Computed values

## Ba2SrMgO (barium strontium magnesium oxide) [#123], V(O)^0 defect, 30-atom simulation cell, with respect to the elemental phases
HSE06 results
remark: doubtful: it includes the strain energy of another functional's geometry
E_f: 5.5 eV

## RuPdGa2 [Fm-3m], neutral Pd-on-Ga antisite, 32-atom cell, from the pure elements
PBEsol results
E_f: 0.6 eV

## Nb3MoS7Se [R3m], neutral S vacancy (site 4 of 7), 36-atom cell, from the pure elements
r²SCAN+rVV10 results
E_f: 2.6 eV

## intermetallic Au4In [#12], N(i)^0 defect, supercell of 30 atoms, under indium-rich conditions
r2SCAN results
E_f: 2.9 eV

## Hf5ZrC3N3 [P3m1], neutral C-on-N antisite (site 2 of 3), 36-atom cell, from the pure elements
HSE06 results
remark: doubtful: it includes the strain energy of another functional's geometry
E_f: 1.1 eV

## Mg2Pt9Ga [P4/mmm], neutral Pt vacancy (site 2 of 4), 24-atom cell, from the pure elements
OFR2 results
remark: doubtful: it includes the strain energy of another functional's geometry
E_f: 1.5 eV

## intermetallic PtNi3 [#65], V(Ni)^0 defect (site 2 of 3), supercell of 32 atoms, under nickel-rich conditions
PBEsol results
E_f: 1.5 eV

## intermetallic Hf2PdNi3Al2 [#115], Pd(Ni)^0 defect (site 1 of 3), 32-atom simulation cell, with respect to the elemental phases
r2SCAN results
E_f: -0.2 eV

## intermetallic Ta2V3W [#166], Ta(W)^0 defect, 24-atom simulation cell, with respect to the elemental phases
rev-vdW-DF2 results
remark: doubtful: it includes the strain energy of another functional's geometry
E_f: 0.6 eV

## intermetallic Y2IrPt3Al4 [#115], Pt(Ir)^0 defect, 40-atom simulation cell, with respect to the elemental phases
HSE06 results
remark: doubtful: it includes the strain energy of another functional's geometry
E_f: -0.4 eV

## intermetallic Ag7Al [#2], V(Ag)^0 defect (site 4 of 4), supercell of 24 atoms, under silver-rich conditions
HSE06 results
remark: doubtful: it includes the strain energy of another functional's geometry
E_f: 0.7 eV

## intermetallic YAuGa6 [#123], V(Au)^0 defect, 32-atom simulation cell, with respect to the elemental phases
HSE06 results
remark: doubtful: it includes the strain energy of another functional's geometry
E_f: 0.7 eV

## cubic Laves phase PuPt2, V(Pt)^0 defect, supercell of 24 atoms, under platinum-rich conditions
PBEsol results
E_f: 2.5 eV

## intermetallic CaNi3Al2 [#191], V(Ni)^0 defect, 36-atom simulation cell, with respect to the elemental phases
LDA results
remark: doubtful: it includes the strain energy of another functional's geometry
E_f: 1.6 eV

## Nb2MoAlC2 [P3m1], neutral C vacancy (site 4 of 4), 48-atom cell, from the pure elements
PBEsol results
remark: doubtful
E_f: 0.1 eV

## Ga6P3As2Sb [Cm], neutral Ga vacancy (site 1 of 6), 36-atom cell, from the pure elements
PBEsol results
remark: doubtful
E_f: 3.2 eV

## In5AlAs6 (indium aluminum arsenide) [#157], V(As)^0 defect (site 1 of 3), 36-atom simulation cell, with respect to the elemental phases
r2SCAN results
remark: doubtful
E_f: 3.1 eV

## BaSn2Te3 [Pmc21], neutral Sn-on-Te antisite (next to 2 Ba and 4 Sn), 24-atom cell, from the pure elements
rev-vdW-DF2 results
remark: doubtful: it includes the strain energy of another functional's geometry
E_f: 2.0 eV

## Ba2AlTe4 [P21/m], neutral Te vacancy (site 2 of 3), 28-atom cell, from the pure elements
MACE-MPA-0 (machine-learned potential) results
remark: doubtful: the cells may differ in a second way, such as a distortion that only some of them made, so their differences needn't come from the stated change
E_f: 2.1 eV

## Zn5S2SeTe2 [#119], V(S)^0 defect, 30-atom simulation cell, with respect to the elemental phases
PET-OMat-S (machine-learned potential) results
E_f: 3.1 eV

## intermetallic MoPt3Ni3 [#176], V(Ni)^0 defect, 28-atom simulation cell, with respect to the elemental phases
optPBE-vdW results
remark: doubtful: it includes the strain energy of another functional's geometry
E_f: 1.1 eV

## MgMnBi2S4Br2 [#12], V(Br)^0 defect, 30-atom simulation cell, with respect to the elemental phases
MACE-MPA-0 (machine-learned potential) results
remark: not the ground state
E_f: 2.1 eV

## Cd2SnO4 [C2/m], neutral Cd-on-Sn antisite, 28-atom cell, from the pure elements
r2SCAN results
remark: doubtful: it includes the strain energy of another functional's geometry
E_f: 5.1 eV

## Cd6ZnS2Se5 [#160], Zn(Cd)^0 defect (site 1 of 6), 42-atom simulation cell, with respect to the elemental phases
HSE06 results
remark: doubtful: it includes the strain energy of another functional's geometry
E_f: -0.2 eV